{"formula": "YMgAlS4", "sg": "Imma", "xc": "r2SCAN meta-GGA", "electronic dielectric constant": 5.25, "ionic dielectric constant": 6.58, "refractive index": 2.29, "birefringence magnitude": 0.025, "sub-bandgap reflectance": 0.154, "electronic polarizability [Å³ per formula unit]": 21.0}
{"formula": "Sr2CuGe2O7", "sg": "P-421m", "xc": "r²SCAN and HSE06", "electronic dielectric constant": 3.04, "refractive index": 1.74, "birefringence magnitude": 0.050, "sub-bandgap reflectance": 0.073, "electronic polarizability [Å³ per formula unit]": 17.3, "highest polar longitudinal optical phonon frequency [cm-1]": 849}